crystal, symmetry, functional, energy of formation [eV per atom]
RuTi4, No. 87, PBEsol, -0.32